Crystal	Case	Method	Length of lattice vector a [Å]	Average distance from the dopant site to its 6 nearest neighbors [Å]	Relative variation of the volume per atom [%]
pyrite-type zinc peroxide	Ti_{Zn} center, substitution level 1/8	DFT (PBEsol)	4.898	1.998	1.660